Computed values

PBE gives BaOSeZn (Pm, no. 6) a formation enthalpy of -1.66 eV/atom.
rev-vdW-DF2 gives HfSSe (C2/m, no. 12) (under +3.6% shear between [010] and [100]) a lowest optical-branch frequency at the BZ center (negative for an imaginary mode) of 56.44 cm-1.
PBEsol predicts that Co7Rh (Amm2) has a formation enthalpy of 0.03 eV/atom.
PBEsol predicts that Sc2GaAlS6 (R3) (+1% uniaxial strain along [0001]) has an average transverse strain of -0.280 %.